Calculated properties

[DFT (r2SCAN)] AcHRuSi (#129), 99Ru Mössbauer spectrum: ruthenium isomer shift referenced to metallic ruthenium = -0.31 mm/s, quadrupole coupling eQV_zz at the Ru site = 0.66 mm/s, Vzz at the Ru nucleus = 8.58 ×10²¹ V/m², electric field gradient asymmetry η at the ruthenium nucleus = 0.00
[DFT (r2SCAN)] Cu₆Ge₂Mg (#123): plasma frequency ωp = 6.56 eV, rms Fermi velocity ⟨v_F²⟩^(1/2) = 8.78 ×10⁵ m/s, ρ0λ product = 10.5 ×10⁻¹⁶ Ω m², minimum plasma energy ħω_p = 6.04 eV, ħω_p (max) = 6.81 eV, best-axis ρλ = 9.81 ×10⁻¹⁶ Ω m²
[DFT (r2SCAN)] Co₃Te₈ (#148): volume = 23.5 Å^3/atom
[r2SCAN+SOC] copper magnesium tin selenide (Cu₂MgSnSe₄) (#121): spin-orbit splitting energy Δ0 of the valence band = 0.11 eV, valence-band spin splitting Δv = 0.00 meV, valence-band spin-splitting coefficient α = 0.27 eV Å, spin splitting ΔCB = 0.00 meV, conduction-band spin-splitting coefficient α = 0.37 eV Å